Computed values

LiPdSb (lithium palladium antimonide) [P6₃/mmc], (11-24) surface plane by r2SCAN → surface energy 0.6 J/m2
Sc₂AgGe₂ (scandium silver germanide) [P4/mbm], (2 0 1) surface plane by r2SCAN → surface energy 1.1 J/m2
CdIn2SnAs4 [I-42m], (102) surface by RPBE → surface energy 0.4 J/m2
PmAlSi (promethium aluminum silicide) [I4₁md], (1 0 5) surface plane by r2SCAN → surface energy 1.2 J/m2
HfRh3B [Pm-3m], (211) surface by r2SCAN+rVV10 → surface energy 2.8 J/m2
CuPtSbS₂ [Pnma], (0 0 1) surface plane by r2SCAN+rVV10 → surface energy 0.6 J/m2
GdMoO5 [P21/c], (100) surface by r2SCAN → surface energy 0.5 J/m2
In₂V₂O₇ (indium vanadium oxide) [Fd-3m], (2 1 1) surface plane by r2SCAN (remark: perhaps lowered by a distortion) → surface energy 0.8 J/m2
Zn₂BeO₃ (zinc beryllium oxide) [Cmc2₁], (0 1 0) surface plane by r2SCAN → surface energy 1.2 J/m2
Fe₆Ga₂Al intermetallic [C2/m], (1 1 -2) surface plane by r2SCAN → surface energy 1.9 J/m2
Ta₄AlC₃ (tantalum aluminum carbide) [P6₃/mmc], (10-11) surface plane by PBEsol → surface energy 2.6 J/m2
Hf₂N (hafnium nitride) [Pnnm], (2 1 0) surface plane by r2SCAN → surface energy 2.4 J/m2
La₃₂N₃₁Te [Pm-3m], (1 0 0) surface plane by r2SCAN → surface energy 0.5 J/m2
LuPt₂Cu₃ intermetallic [P6/mmm], (30-31) surface plane by r2SCAN+rVV10 → surface energy 2.0 J/m2
Mg2HgZnSe4 [I-42m], (001) surface by r2SCAN+rVV10 → surface energy 0.7 J/m2
Ag₂BiO₃ (silver bismuth oxide) [Pnn2], (1 0 2) surface plane by r2SCAN (remark: may be polar) → surface energy 0.6 J/m2
Cu16Cd8GeSi7Se24S8 [Cm], (11-2) surface by r2SCAN → surface energy 0.5 J/m2
Zr₅CuBi₃ intermetallic [P6₃/mcm], (10-10) surface plane by r2SCAN+rVV10 → surface energy 1.3 J/m2
Zn₂GeTe₄ [I-4], (0 0 1) surface plane by r2SCAN+rVV10 → surface energy 0.5 J/m2
Pd4Se [P-421c], (102) surface by r2SCAN+rVV10 → surface energy 1.4 J/m2
perovskite CaNbO₃, (1 2 1) surface plane by r2SCAN → surface energy 1.4 J/m2
CaBi₄O₉ (calcium bismuth oxide) [P2/c], (1 1 -1) surface plane by r2SCAN → surface energy 0.6 J/m2
ThCr2Si2-type LaIr₂Si₂, (0 0 1) surface plane, alternate slab termination by r2SCAN → surface energy 1.4 J/m2
Ga₃W(NO₂)₄(NO₃)₁₆ [P1], (1 -1 0) surface plane by r2SCAN+rVV10 (remark: perhaps lowered by a distortion) → surface energy 0.2 J/m2